Simulation summary

Q: What does DFT-LDA give for Hf substituting for Co in Co2ZrSi2 (space group I4/mmm) (1 in 10)?
A: The near-Fermi-level density of states (DOS, window half-width ≈ 0.4 eV) is 0.583 states/eV per atom.

Q: What does WC give for Fe1 Hf3 Mn2(1 1 0) surface (space group P4/mmm, tetragonal) (slab thickness = 8.8 Å)?
A: The net magnetic moment μ is 0.59 Bohr magnetons per atom.

Q: What does BLYP give for the (11-20) surface of RbCrSe2 (space group R3m) (7.6 Å film)?
A: The conduction band minimum below the vacuum level is 2.54 eV.

Q: What does r2SCAN+SOC give for F3 Ir1(11-20) surface (space group R-3c, rhombohedral) (slab thickness = 12.4 Å)?
A: The ionization potential is 6.60 eV.

Task: estimate the HSE result for Fr2NaTlCl6 (space group Fm-3m).
Answer: calculated HOMO-LUMO energy gap ΔEHL 3.109 eV

Task: estimate the r²SCAN result for Au6 Ba2 Ga1 Zn1(11-20) surface (space group R-3m, rhombohedral) (slab thickness = 10.3 Å) (remark: doubtful).
Answer: near-Fermi-level density of states (DOS, window half-width ≈ 0.2 eV) 0.386 states/eV per atom

Task: estimate the HSE result for Cu1 Li2 Sn2(0 0 1) surface (space group I4_1/amd, tetragonal) (slab thickness = 9.6 Å).
Answer: work function φ 3.91 eV

Task: estimate the r²SCAN result for chalcopyrite CuGaS2.
Answer: E_form -0.72 eV per atom